First-principles data

PBE+D3(BJ) gives an atomically thin sheet of WSeTe (P-3m1) (2-layer slab) an average nearest-neighbor distance ⟨dNN⟩ of 2.603 Å, a thickness t measured between outermost atomic centres of 10.03 Å and a mean interlayer distance of 6.441 Å.
HSE06@PBE predicts that lutetium fluoride (P-3m1) has a theoretical energy gap of 9.9 eV.